Simulation summary

GaO5SrTa (space group C2/c); r²SCAN; lattice constant a 6.913 Å; lattice constant b 9.239 Å; lattice constant c 7.483 Å; density 6.363 g/cm³; mean distance to the nearest neighbour 1.950 Å; β of the conventional cell 114.0 °
AsBa2F2SbZn2 (space group P4mm); r²SCAN; lattice constant a 4.336 Å; lattice constant c 9.711 Å; density 5.823 g/cm³; mean distance to the nearest neighbour 2.642 Å
In2HgTe2 (space group P21/m); GGA-PBEsol; lattice constant a 6.097 Å; lattice constant b 4.256 Å; lattice constant c 11.52 Å; density 7.662 g/cm³; mean distance to the nearest neighbour 2.980 Å; β of the conventional cell 96.25 °
AsIn4PSb2 (space group Pmm2); r²SCAN; lattice constant a 4.448 Å; lattice constant b 4.448 Å; lattice constant c 12.52 Å; density 5.422 g/cm³; mean distance to the nearest neighbour 2.698 Å; shortest distance from As to its first shell of neighbours 2.668 Å
Ta2CrCo (space group I4/mmm); r²SCAN; lattice constant a 4.343 Å; lattice constant c 6.144 Å; density 13.55 g/cm³; mean distance to the nearest neighbour 2.659 Å; mean distance from Cr to its 8 nearest neighbours 2.660 Å
Ta2TiW2 (space group P-1); GGA-PBEsol; lattice constant a 2.782 Å; lattice constant b 4.516 Å; lattice constant c 6.986 Å; density 15.68 g/cm³; mean distance to the nearest neighbour 2.758 Å; mean distance from Ti to its 8 nearest neighbours 2.790 Å
Zr3SiO (space group Cmcm); r²SCAN; lattice constant a 3.509 Å; lattice constant b 11.05 Å; lattice constant c 8.505 Å; density 6.398 g/cm³; mean distance to the nearest neighbour 2.377 Å
Ag4GeS6Si (space group Cm); r²SCAN; lattice constant a 7.107 Å; lattice constant b 11.62 Å; lattice constant c 7.110 Å; density 4.622 g/cm³; mean distance to the nearest neighbour 2.284 Å; β of the conventional cell 117.5 °
chalcopyrite Ga0.5Al0.5P, ε_biax = +1.5% in the (001) plane; r²SCAN; lattice constant a 5.543 Å; lattice constant c 10.78 Å; density 3.183 g/cm³; mean distance to the nearest neighbour 2.378 Å; shortest distance from Al to its first shell of neighbours 2.378 Å; longest distance from Al to its first shell of neighbours 2.378 Å
ZrTe2 (space group R-3m); r2SCAN+D3(BJ); lattice constant a 3.985 Å; lattice constant c 20.91 Å; density 6.000 g/cm³; mean distance to the nearest neighbour 2.904 Å; shortest distance from Zr to its first shell of neighbours 2.904 Å; longest distance from Zr to its first shell of neighbours 2.904 Å; vs measured: ZrTe2 (P-3m1): density 6.38 g/cm³
Ga2Al2N3P (space group P3m1); GGA-PBEsol; lattice constant a 3.288 Å; lattice constant c 10.96 Å; density 4.311 g/cm³; mean distance to the nearest neighbour 1.981 Å; shortest distance from P to its first shell of neighbours 2.212 Å; longest distance from P to its first shell of neighbours 2.378 Å
ordered Hg0.2Zn0.8Te (space group I-4m2); HSE; lattice constant a 4.397 Å; lattice constant c 31.24 Å; density 6.048 g/cm³; mean distance to the nearest neighbour 2.682 Å; shortest distance from Hg to its first shell of neighbours 2.813 Å; longest distance from Hg to its first shell of neighbours 2.813 Å
Cu4SnZn (space group F-43m); r²SCAN; lattice constant a 6.911 Å; density 8.818 g/cm³; mean distance to the nearest neighbour 2.578 Å
CuFePd2 (space group P4/mmm), uniaxial strain ε = -1.5% along [001]; r²SCAN; lattice constant a 2.785 Å; lattice constant c 6.964 Å; density 10.22 g/cm³; mean distance to the nearest neighbour 2.626 Å; shortest distance from Cu to its first shell of neighbours 2.623 Å; longest distance from Cu to its first shell of neighbours 2.785 Å
CaIn2TiO6 (space group R3); r²SCAN; lattice constant a 5.448 Å; lattice constant c 14.53 Å; density 5.517 g/cm³; mean distance to the nearest neighbour 2.040 Å; shortest distance from O to its first shell of neighbours 1.939 Å; longest distance from O to its first shell of neighbours 2.236 Å
Al2GaP3 (space group C2221); r²SCAN; lattice constant a 5.470 Å; lattice constant b 16.41 Å; lattice constant c 5.471 Å; density 2.929 g/cm³; mean distance to the nearest neighbour 2.368 Å